{"formula": "clean (111) surface of nickel", "case": "surface Ni atom (bonded to 9 Ni, and to 2 C and Mo of the adsorbate; 0.1 Å above the adsorbate-free surface's top heavy atom) beside reacted Mo(CO)6 (split into C5MoO5 (on Ni) and CO (on Ni)), adsorption density 1.20 nm⁻²", "xc": "r²SCAN ΔSCF on r²SCAN+rVV10 geometries", "remark": "its lab check passed, but had no case like this; other products may be lower; about the mean of a spin-split line", "Ni 2p3/2 chemical shift referenced to the substrate's own Ni 2p3/2 line [eV]": 0.07, "initial-state Ni 2p3/2 chemical shift referenced to the substrate signal [eV]": -0.24, "final-state contribution to the Ni 2p3/2 core-level shift relative to the substrate peak [eV]": 0.31}